First-principles data

## Hf$_2$S [P6$_3$/mmc], B$_{\mathrm{S}}$, 1 in 8
PBEsol results
density of states within about 0.4 eV of the Fermi level: 0.488 states/eV per atom

## Sc$_5$Ge$_3$ [P6$_3$/mcm]
r2SCAN results
density of states within about 0.4 eV of the Fermi level: 0.576 states/eV per atom

## NbPtSi [Pnma]
OFR2 results
density of states within about 0.4 eV of the Fermi level: 0.563 states/eV per atom

## Sr$_2$Au$_4$ZnAl$_3$ [P-4m2], Ag$_{\mathrm{Au}}$ (site 2 of 3), 12.5% Ag
HSE06 results
density of states within about 0.4 eV of the Fermi level: 0.439 states/eV per atom

## fluorite-type PtSn$_2$
r2SCAN+SOC results
density of states within about 0.4 eV of the Fermi level: 0.326 states/eV per atom

## CaFe4Al8 [I4/mmm], neutral Fe vacancy, 26-atom cell
PBEsol results
remark: doubtful: it relaxed to a cell whose proportions differ from the given one's by over 8%
density of states within about 0.4 eV of the Fermi level: 0.624 states/eV per atom
spin polarisation near the Fermi level: -22.84 %
net spin moment of the cell: 8.381 μB
largest spin moment on one atom: 1.631 μB

## ZrNb$_5$Mo$_{10}$ [I-42m], close pair
PBEsol results
density of states within about 0.4 eV of the Fermi level: 0.618 states/eV per atom
interaction energy of the pair (negative for attraction): 0.006 eV

## KEuSiS$_4$ [P2$_1$/m], Sb$_{\mathrm{Si}}$, 1 in 4
r2SCAN results
density of states within about 0.4 eV of the Fermi level: 0.397 states/eV per atom
spin polarisation near the Fermi level: 83.01 %
net spin moment of the cell: 25 μB
largest spin moment on one atom: 6.192 μB

## YSn$_2$ [Fddd]
PBEsol results
density of states within about 0.4 eV of the Fermi level: 0.484 states/eV per atom

## AgZn$_2$ [P6$_3$/mmc]
r2SCAN results
remark: doubtful
density of states within about 0.4 eV of the Fermi level: 0.197 states/eV per atom

## BiRu$_2$AlO$_6$ [R3]
AM05 results
remark: doubtful: the smearing may have much effect on the result
density of states within about 0.4 eV of the Fermi level: 0.655 states/eV per atom
spin polarisation near the Fermi level: -21.86 %
largest spin moment on one atom: 0.563 μB

## MgSc2ZrO [P2/m]
BEEF-vdW results
density of states within about 0.4 eV of the Fermi level: 0.680 states/eV per atom

## Fe3Al [Fm-3m], Ir substituting for Fe (next to 8 Fe), 1 in 24
PBEsol results
density of states within about 0.4 eV of the Fermi level: 1.018 states/eV per atom
spin polarisation near the Fermi level: -22.67 %
net spin moment of the cell: 45.16 μB
largest spin moment on one atom: 2.406 μB

## WFeCo$_2$ [P4/mmm], Ru$_{\mathrm{Fe}}$, 1 in 8
HSE06 results
density of states within about 0.4 eV of the Fermi level: 0.292 states/eV per atom

## BaCa$_3$Sn$_2$Sb$_4$ [C2]
PBEsol results
density of states within about 0.4 eV of the Fermi level: 0.418 states/eV per atom
energy of mixing from Ba2SnSb2 and Ca2SnSb2 in the Immm structure: 20.07 meV/atom

## Y$_3$Mn$_3$S$_8$ [R-3m]
vdW-DF2 results
remark: not the ground state
density of states within about 0.4 eV of the Fermi level: 0.184 states/eV per atom
spin polarisation near the Fermi level: 81.34 %
largest spin moment on one atom: 4.399 μB

## MnCo$_2$Al$_4$ [R-3m]
HSE06 results
density of states within about 0.4 eV of the Fermi level: 0.300 states/eV per atom
largest spin moment on one atom: 3.636 μB

## Cr$_8$Ru [I4/mmm], C$_{\mathrm{i}}^{×}$, 27-atom cell
AM05 results
density of states within about 0.4 eV of the Fermi level: 1.043 states/eV per atom

## SrCaCo4GaB3 [C2]
SCAN+rVV10 results
density of states within about 0.4 eV of the Fermi level: 0.308 states/eV per atom

## TaRhCu$_2$ [I-4m2], v$_{\mathrm{Cu}}^{×}$ (site 2 of 2), 36-atom cell
r2SCAN+SOC results
density of states within about 0.4 eV of the Fermi level: 0.519 states/eV per atom

## Mo$_2$VSnS$_8$ [P3m1], Va$_{\mathrm{Mo}}^{×}$ (site 2 of 2), 36-atom cell
r2SCAN results
density of states within about 0.4 eV of the Fermi level: 0.162 states/eV per atom
spin polarisation near the Fermi level: -4.29 %
net spin moment of the cell: 3.052 μB
largest spin moment on one atom: 1.063 μB

## MoAl$_4$ [Cm], Ge$_{\mathrm{Al}}$ (site 1 of 7), 1 in 24
r2SCAN+SOC results
density of states within about 0.4 eV of the Fermi level: 0.278 states/eV per atom

## Nb$_2$WMo$_4$ [Fmm2], Ta$_{\mathrm{Nb}}$ (next to 2 Mo, 4 Nb and 2 W), 25% Ta
r2SCAN results
density of states within about 0.4 eV of the Fermi level: 0.561 states/eV per atom

## YRhPtSi$_2$ [I-4m2], v$_{\mathrm{Rh}}^{×}$, 25-atom cell
HSE12 results
density of states within about 0.4 eV of the Fermi level: 0.317 states/eV per atom

## V$_5$BGe$_3$ [P6$_3$/mcm]
HSE06 results
density of states within about 0.4 eV of the Fermi level: 0.469 states/eV per atom

## IrPtSi$_4$ [Fddd], Ga$_{\mathrm{Si}}$, 1 in 16
r2SCAN results
density of states within about 0.4 eV of the Fermi level: 0.231 states/eV per atom

## Ti$_2$Ta$_2$AlC$_3$ [P3m1], N$_{\mathrm{C}}$ (site 2 of 6), 16.7% N
HISS results
density of states within about 0.4 eV of the Fermi level: 0.252 states/eV per atom

## HfTi$_4$Se$_8$Te$_2$ [P-3m1], Te$_{\mathrm{i}}^{×}$, 45-atom cell
r2SCAN+D3(BJ) results
density of states within about 0.4 eV of the Fermi level: 0.384 states/eV per atom

## HfAu$_5$Zn$_4$ [P4/mmm]
r2SCAN results
density of states within about 0.4 eV of the Fermi level: 0.362 states/eV per atom

## LaY$_2$ScP$_4$ [P2/m], v$_{\mathrm{Sc}}^{×}$, 32-atom cell
AM05 results
density of states within about 0.4 eV of the Fermi level: 0.363 states/eV per atom

## LiCa$_2$RuO$_6$ [P2$_1$/c], v$_{\mathrm{Ca}}^{×}$, 40-atom cell
PBEsol results
density of states within about 0.4 eV of the Fermi level: 0.460 states/eV per atom
spin polarisation near the Fermi level: 3.35 %
net spin moment of the cell: 0.349 μB
largest spin moment on one atom: 0.061 μB

## Ca$_3$Mg$_2$Ag [P4/mmm], Zn$_{\mathrm{Mg}}$, 1 in 8
r2SCAN+rVV10 results
density of states within about 0.4 eV of the Fermi level: 0.704 states/eV per atom